Simulation summary

The (20-1) facet of monoclinic Al2Sr3Ge4 (No. 12) (Sr termination above Ge) was studied in r2SCAN meta-GGA, where its half the trace of the surface stress tensor (tensile positive) equals -0.2 N/m.
Within r2SCAN meta-GGA, the (10-10) surface of ZrOs2 (P63/mmc) (ending in Zr2Os over 2 Os) is found to have a half the trace of the surface stress tensor (tensile positive) of 3.4 N/m.
Within r2SCAN meta-GGA, the (010) surface of CuSe (Cmcm) (ending in Cu over half a plane of Se, 2 Cu and 2 Se) is found to have a half the trace of the surface stress tensor (tensile positive) of 0.4 N/m.
Within r2SCAN meta-GGA, the (001) facet of GdFeO3-type MnBiO3 (2 O termination above O) is found to have a half the trace of the surface stress tensor (tensile positive) of 1.1 N/m.
The (001) facet of monoclinic ZnCu2SiSe2S2 (No. 5) (a half-occupied layer of Zn termination above Se) was studied in r2SCAN meta-GGA, where its half the trace of the surface stress tensor (tensile positive) equals -0.1 N/m.
The (001) facet of orthorhombic Co3W (No. 59) (2 Co termination above Co) was studied in r2SCAN meta-GGA, where its half the trace of the surface stress tensor (tensile positive) equals 2.1 N/m.
The (0001) facet of hexagonal AlFe3Sc2 (No. 194) (a half-occupied layer of Al termination above Sc) was studied in r2SCAN meta-GGA, where its half the trace of the surface stress tensor (tensile positive) equals 2.8 N/m.
Within r2SCAN meta-GGA, the (001) facet of tetragonal Ir5CoMg2B2 (No. 127) (a half-occupied layer of Mg2CoB2 termination above 5 Ir) is found to have a half the trace of the surface stress tensor (tensile positive) of 1.5 N/m.